Computed values

Q: What does r2SCAN meta-GGA give for CaCuSF (space group P4/nmm)?
A: The field gradient Vzz (F) is 1.42 ×10²¹ V/m² and the field gradient's asymmetry (F) is 0.00.

Task: estimate the r2SCAN meta-GGA result for Sc2HfCu (space group P4/mmm).
Answer: field gradient Vzz (Sc) -1.26 ×10²¹ V/m², field gradient's asymmetry (Sc) 0.00, quadrupole coupling size (Sc) 6.72 MHz, highest NQR line (Sc) 1.44 MHz, field gradient Vzz (Hf) 0.68 ×10²¹ V/m² and field gradient's asymmetry (Hf) 0.00

Q: What does r2SCAN meta-GGA give for TlPa(BO3)2 (space group C2/c)?
A: The field gradient Vzz (Tl) is 8.79 ×10²¹ V/m², the field gradient's asymmetry (Tl) is 0.31, the field gradient Vzz (Pa) is 6.74 ×10²¹ V/m², the field gradient's asymmetry (Pa) is 0.90, the field gradient Vzz (B) is 3.08 ×10²¹ V/m² and the field gradient's asymmetry (B) is 0.06.

Task: estimate the r2SCAN meta-GGA result for Sr2Cu4Sb3As (space group P-4m2).
Answer: field gradient Vzz (Sr) 1.46 ×10²¹ V/m², field gradient's asymmetry (Sr) 0.23, quadrupole coupling size (Sr) 10.7 MHz, highest NQR line (Sr) 1.78 MHz, field gradient Vzz (As) -18.7 ×10²¹ V/m² and field gradient's asymmetry (As) 0.00

Task: estimate the r2SCAN+U+rVV10 result for CoZrBr6 (space group C2/c).
Answer: field gradient Vzz (Co) 8.09 ×10²¹ V/m², field gradient's asymmetry (Co) 0.01, quadrupole coupling size (Co) 82.2 MHz, highest NQR line (Co) 17.6 MHz, field gradient Vzz (Zr) 0.184 ×10²¹ V/m² and field gradient's asymmetry (Zr) 0.58

Task: estimate the r2SCAN meta-GGA result for Ti3Cu4Si6 (space group I4/mmm).
Answer: field gradient Vzz (Cu) 1.02 ×10²¹ V/m², field gradient's asymmetry (Cu) 0.39, quadrupole coupling size (Cu) 5.41 MHz and highest NQR line (Cu) 2.77 MHz

Q: What does r2SCAN+rVV10 give for SrCa3N (space group P21/c)?
A: The field gradient Vzz (Sr) is 3.99 ×10²¹ V/m², the field gradient's asymmetry (Sr) is 0.50, the quadrupole coupling size (Sr) is 29.4 MHz, the highest NQR line (Sr) is 4.81 MHz, the field gradient Vzz (N) is -1.93 ×10²¹ V/m² and the field gradient's asymmetry (N) is 0.90.

Task: estimate the r2SCAN+rVV10 result for La4AsPTe2 (space group P2/m).
Answer: field gradient Vzz (As) 0.97 ×10²¹ V/m², field gradient's asymmetry (As) 0.10, quadrupole coupling size (As) 7.28 MHz, highest NQR line (As) 3.65 MHz, field gradient Vzz (P) 0.38 ×10²¹ V/m² and field gradient's asymmetry (P) 0.09

Task: estimate the r2SCAN meta-GGA result for MgZr6In (space group P4/mmm).
Answer: field gradient Vzz (Mg) -0.08 ×10²¹ V/m², field gradient's asymmetry (Mg) 0.00, quadrupole coupling size (Mg) 0.381 MHz, highest NQR line (Mg) 0.114 MHz, field gradient Vzz (In) 0.82 ×10²¹ V/m² and field gradient's asymmetry (In) 0.00

Task: estimate the r2SCAN meta-GGA result for Ba3Co4Si16 (space group I4/mmm).
Answer: field gradient Vzz (Co) -0.97 ×10²¹ V/m², field gradient's asymmetry (Co) 0.30, quadrupole coupling size (Co) 9.88 MHz and highest NQR line (Co) 2.10 MHz

Q: What does r2SCAN meta-GGA give for LiSrNb2O6F (space group I-4m2)?
A: The field gradient Vzz (Li) is 0.20 ×10²¹ V/m², the field gradient's asymmetry (Li) is 0.00, the quadrupole coupling size (Li) is 0.198 MHz, the highest NQR line (Li) is 0.099 MHz, the field gradient Vzz (Sr) is -2.62 ×10²¹ V/m² and the field gradient's asymmetry (Sr) is 0.00.

Q: What does r2SCAN+rVV10 give for BiOAt (space group P4/nmm)?
A: The field gradient Vzz (Bi) is -9.27 ×10²¹ V/m², the field gradient's asymmetry (Bi) is 0.00, the quadrupole coupling size (Bi) is 94.6 MHz, the highest NQR line (Bi) is 15.8 MHz, the field gradient Vzz (O) is -1.49 ×10²¹ V/m² and the field gradient's asymmetry (O) is 0.00.